| Crystal | Symmetry | Functional | Atomic volume [Å³/atom] |
|---|---|---|---|
| intermetallic CuAl3 | Pm-3m | r2SCAN | 14.7 |